Simulation summary

| compound | method | reactant Ti-F distance to the leaving group [Å] | Wiberg-Mayer bond order to the leaving group (total) | reciprocal of the compliance constant of the bond that breaks [N/m] | total Bader charge of the departing ligand in the reactant complex [e] | electronic dissociation energy to unrelaxed fragments [kJ mol⁻¹] |
|---|---|---|---|---|---|---|
| gas-phase reaction TiF(OH)3 → Ti(OH)3 + F | PBE0-D3(BJ) | 1.770 | 0.81 | 413 | -0.67 | 594 |